Simulation summary

According to rev-vdW-DF2, dissociation of adsorbed C2H2 into 2 adsorbed CH on the Al/Rh-terminated RhAl(110) surface (remark: not checked against measurements) has a reaction energy (each species adsorbed separately) of 1.41 eV.

At the HSE06 on r²SCAN+rVV10 geometries level, an O vacancy at the 180° domain wall on (010) in polar orthorhombic (Pca2₁) Hf0.5Zr0.5O2 (cations ordered in alternating (001) layers, Pbca-type wall reversing the tetragonal pattern but keeping polar-layer registry, q = +2 defect on a 4-coordinate O site, (0.25, 0.25, 0.25) in the paraelectric parent cell, one per 53 Å² of wall, switching path with O going through the cation plane) (remark: not checked against measurements) shows a barrier for the same area of wall without the defect of 0.849 eV.

At the RPBE//rev-vdW-DF2 level, *CH3CNCH → *CH2CNCH + *H on the Al/Ir-terminated IrAl(110) facet (remark: not checked against measurements) shows a reaction energy (each species adsorbed separately) of 0.44 eV.

According to DFT-PBEsol, interfacial S in the Ir(111)/N-TiN(111) coincidence interface (N-terminated TiN) (one solute atom per 1.02 nm², with TiN strained 0.8% and 0.8% to fit a 16:13 surface-cell match at 13.9° rotation) (remark: not checked against measurements; an idealized interface, with no sites tried inside the TiN) has a segregation energy from a substitutional site in bulk Ir (negative if bound) (most stable site) of -2.26 eV.

According to ωB97M-V//ωB97X-D3(BJ), the gas-phase reaction Ru(C2H5)Cp(CO) + Si(CH3)(OSiH3)3 → Ru(Si(OSiH3)3)(C2H5)(CH3)Cp(CO) (second reactant: a molecular model of a methyl; surface modeled: a low-k organosilicate) (remark: not checked against measurements) has a reaction enthalpy at 298 K of 3.4 kJ/mol, a Gibbs energy of reaction at 100 °C and 1 bar of 83.6 kJ/mol, a Gibbs energy of reaction at 200 °C and 1 bar of 105.3 kJ/mol, a Gibbs energy of reaction at 300 °C and 1 bar of 126.8 kJ/mol and a Gibbs energy of reaction at 400 °C and 1 bar of 148.2 kJ/mol.

According to DFT-r2SCAN, an O atom (neighbours In at 2.10 Å (which has 4 O), In at 2.14 Å (6 O), In at 2.17 Å (5 O), In at 2.52 Å (6 O); 2.51 Å from the defect) at an O vacancy holding one H (charge 0; as H on metal; the missing O was bonded to 3 In; nearest metals In at 1.6 Å, In at 2.1 Å, In at 2.4 Å, In at 3.1 Å and In at 3.8 Å) in glassy In2O3 (remark: not checked against measurements; a learned potential made the glass; this form is never the stable one in HSE06) has an isotropic ¹⁷O hyperfine coupling of -63.4 MHz, a principal ¹⁷O hyperfine value (smallest in size) of -52.6 MHz, a principal ¹⁷O hyperfine value (middle in size) of -52.8 MHz and a principal ¹⁷O hyperfine value (largest in size) of -84.8 MHz.

According to r²SCAN ΔSCF on r²SCAN+rVV10 geometries, a surface Cu atom (bonded to 9 Cu, and to Al of the adsorbate; level with the adsorbate-free surface's top heavy atom; one of 3 alike) beside reacted Al2Cl6 (split into Al2Cl5 (on Cu) and Cl (on Cu)) on bare Cu(111) slab (coverage = 1.14/nm2) (remark: its lab check passed, but had no case like this; other products may be lower) has a core-level Cu 2p3/2 binding energy (from the Fermi level, calibrated to one measured line) of 932.82 eV, a core-level Cu 2p3/2 binding-energy shift (relative to the substrate's own line) of 0.02 eV, an initial-state part of the Cu 2p3/2 shift (relative to the substrate's own line) of -0.04 eV and a final-state (screening) part of the Cu 2p3/2 shift (relative to the substrate's own line) of 0.06 eV.

According to transition-state theory on r²SCAN+rVV10, H2 adsorbed on a full inhibitor layer of CF3COOH (bound by CF3COOH + OH* → C2O2F3* + H2O; 0.7 per nm²) on methylated a-SiO2 (SiOCH model) with 2.8 Si-CH3 and 1.4 OH per nm² (A = 1.45 nm², P = 10 Pa) (remark: this method missed its lab check on layers' densities and losses; one patch of a glass that a learned potential made; the slab may have a lower form) has a log10 of the equilibrium fractional coverage by the intact molecule, ignoring reactions (250 °C) of -6.9.

According to transition-state theory on rev-vdW-DF2//r²SCAN+rVV10, the reaction WCl5 → WCl4* + Cl* at a full inhibitor layer of aniline (bound by aniline → C6H6N* + ½ H2; 2.0 per nm²), less one molecule per cell, on W(110) (clean surface) (A = 1.48 nm², P = 10 Pa) (remark: not checked against measurements; the product can fall back, so it assumes a further step that takes 1 s; with estimated vibrations) has a log10 of the net rate per site in s⁻¹, ignoring competing reactions (250 °C) of 0.8, a log10 of the net rate per site in s⁻¹, ignoring competing reactions (400 °C) of 0.6 and a log10 of the net rate per site in s⁻¹, ignoring competing reactions (550 °C) of 0.5.

At the HSE06 on r²SCAN geometries level, a Ga atom (bonded to 4 O; 3.82 Å from the defect) at an O vacancy (charge +2; the missing O was bonded to 1 In, 1 Ga and 1 Zn; nearest metals Zn at 2.3 Å, Zn at 2.8 Å, Ga at 3.0 Å, Ga at 3.0 Å and In at 3.2 Å) in amorphous InGaZnO4 (cooled at 3 K/ps) (remark: such values missed their lab check; a learned potential made the glass) shows a quadrupole coupling C_Q of ⁷¹Ga of -17.0 MHz.

According to r²SCAN+rVV10//rev-vdW-DF2, the reaction MoCp(CO)2(NO)* → Mo(cyclo[CCHCHCHCH])(CO)2(NO)* + H* on Mo(110) precovered with 1.7 (Cp) per nm² (surface cell area 1.75 nm²) (remark: the same calculation in rev-vdW-DF2 missed its lab check on clean surfaces' barriers; the barrier may be too high, as the path starts above the reactants' lowest state) has an energy of the transition state relative to the gas-phase reactant of -4.65 eV.

At the scalar-relativistic r²SCAN level, a pair of neutral Sc and In atoms in vacuum (zero of energy at infinitely separated atoms, lowest electronic state obtained) (remark: not checked against measurements; the basis may hold a barely bound electron too tightly) shows an interaction energy (0.25 Å apart) of 10574.9 eV.

At the DFT-r2SCAN level, an extra Rh atom in fluorosilicate glass (SiOF) with 7% F (mean over cells' lowest sites) (remark: not checked against measurements; the glass is a bond-switching model) shows a transition level above valence band (+2/+1) of 0.60 eV, a transition level above valence band (+1/0) of 3.76 eV and a transition level above valence band (0/-1) of 4.71 eV.

According to DFT-PBEsol, C in fcc Rh: grain-boundary diffusion, Σ9 (221)[1-10] symmetric tilt (remark: the same calculation in r2SCAN missed its lab check) has an activation energy including any defect formation (along [1-10]) of 0.44 eV, an activation energy including any defect formation (along [11-4]) of 2.06 eV, an activation energy in the easiest direction minus the bulk's of -1.38 eV and an activation energy in the easiest direction minus the bulk's, plus the segregation energy of -2.03 eV.

According to CCSD(T) with measured sublimation enthalpies, iridium deposition via Ir(CH2CHCH2)3(g) + 51/2 O3(g) → Ir(s) + 9 CO2(g) + 51/2 O2(g) + 15/2 H2O(g) has a reaction enthalpy at 298 K of -96.09 eV.

At the HISS level, Al_In-H complex near the a-HfO2/a-In2O3 interface (3.0 Å deep in a-In2O3, measured from interface 1) (remark: one site in one model; not checked against measurements) shows a passivation reaction energy (negative if exothermic) exchanging atoms with H2 molecules (Fermi level at mid-gap of amorphous In2O3) of -2.48 eV.